Computed values

[r²SCAN] orthorhombic RuCoNiCu2Al5 [No. 38]: Voigt-Reuss-Hill Poisson ratio ν_VRH = 0.270, aggregate compressional wave velocity V_P = 6.682 km/s, speed of sound (shear waves, polycrystal) = 3.751 km/s, elastic-constant Debye temperature T_D = 536.2 K
[r2SCAN+rVV10] rhombohedral MgNi3F8 [No. 166], freestanding sheet, 1-layer slab: electron affinity (EA) = 4.70 eV
[GGA-PBEsol] rhombohedral ordered Hf0.5Ti0.5N [No. 160], neutral point defect v_{N} (next to 3 Hf and 1 Ti), 28 atoms per supercell, pure elements as reference: defect formation enthalpy ΔH_f = 3.79 eV
[r2SCAN+SOC] monoclinic IrIn [No. 12], (010)-oriented surface, film thickness 6.7 Å: work function = 4.71 eV
[HSE] cubic ScCu4Al [No. 216], point defect Zn_{Al}, sublattice concentration 1/4: density of electronic states g(E) within roughly 0.4 eV on either side of the Fermi level = 0.262 states/eV per atom
[r²SCAN] Y2ScCu3 [P4/mmm]: unit-cell edge length a = 3.394 angstrom, unit cell dimension c = 10.14 angstrom
[optPBE-vdW] monoclinic CdZn4S2Te3 [No. 8], (010)-oriented surface, film thickness 8.3 Å: IP = 5.71 eV
[optB88-vdW] tetragonal Zr4PdAg [No. 123], neutral point defect Pd_{Zr} (13-fold site), 24 atoms per supercell, pure elements as reference (remark: doubtful: it includes the strain energy of another functional's geometry): defect formation enthalpy ΔH_f = 0.40 eV
[HISS] hexagonal FrCoF3 [No. 194]: calculated largest E_g near the Fermi energy = 5.316 eV, calculated HOMO-LUMO gap = 5.316 eV, max. atomic spin moment m_s = 2.733 μB
[r²SCAN] orthorhombic magnesium germanium nitride, point defect As_{Mg}, As doping level: 25%: unit-cell edge length a = 5.597 angstrom, b lattice parameter = 6.622 angstrom, unit cell dimension c = 5.301 angstrom, atomic volume change ΔΩ/Ω_0 = 4.526 %
[HSE03] monoclinic Pd8Al2Sb [No. 12], (100)-oriented surface, film thickness 6.6 Å: density of electronic states g(E) within roughly 0.2 eV on either side of the Fermi level = 0.341 states/eV per atom
[r2SCAN+D3(BJ)] Mg4Se2I3Br [Cm] (remark: doubtful): m_e* = 0.40 m_e
[r²SCAN] tetragonal Sc2HfIn3 [No. 123], (110)-oriented surface, film thickness 4.5 Å: γ_surf = 1.15 J m-2
[MS-B86bl] monoclinic Ca3Au2Zn9 [No. 12], neutral point defect Au_{Ca} (next to 2 Au and 14 Zn), 28-atom simulation cell: density of electronic states g(E) within roughly 0.4 eV on either side of the Fermi level = 0.361 states/eV per atom
[r2SCAN0] 4H-zinc sulfide: calculated largest E_g near the Fermi energy = 4.462 eV, calculated HOMO-LUMO gap = 4.462 eV [measured: band gap 3.85 eV (4H)]
[r²SCAN] SrNi2Ge [P63/mmc], neutral Ge-on-Ni antisite, 32-atom cell: mean radial displacement of the defect's first coordination shell (positive outward) = 0.006 angstrom, maximum host-atom displacement = 0.211 angstrom
[r²SCAN] cubic ScZrRuIr [No. 216], point defect Nb_{Sc}, sublattice concentration 1/8: density of electronic states g(E) within roughly 0.4 eV on either side of the Fermi level = 0.547 states/eV per atom
[GGA-PBEsol] MnRhP [P31m], Cu substituting for Rh, 1 in 9: ΔE_sub = 1.10 eV
[r2SCAN+D3(BJ)] triclinic Al2Sn2Si2O11 [No. 2]: formation energy per atom = -2.54 eV atom⁻¹
[GGA-PBEsol] orthorhombic UB2C [No. 51], (001)-oriented surface, film thickness 12.2 Å: γ_surf = 3.44 J m-2
[r²SCAN] wurtzite-stannite Cu2HgSiS4, point defect Sn_{S} (site 1 of 3), sublattice concentration 1/16: unit-cell edge length a = 7.585 angstrom, b lattice parameter = 6.580 angstrom, unit cell dimension c = 6.335 angstrom, ⟨d⟩ from the doped site to its 4 NNs = 2.612 angstrom, atomic volume change ΔΩ/Ω_0 = 2.843 %
[optB88-vdW] rhombohedral Sc3CF3 [No. 148]: density of electronic states g(E) within roughly 0.4 eV on either side of the Fermi level = 0.403 states/eV per atom
[r²SCAN] monoclinic ordered Ba0.2Ca0.8Se [No. 12]: reciprocal of the direction-averaged inverse hole effective mass = 0.454 m_e
[BEEF-vdW] orthorhombic V3Co13 [No. 38], neutral point defect Va_{Co} (site 6 of 7), 32-site supercell, μ_V at the V-rich limit (remark: doubtful: it includes the strain energy of another functional's geometry): defect formation enthalpy ΔH_f = 1.58 eV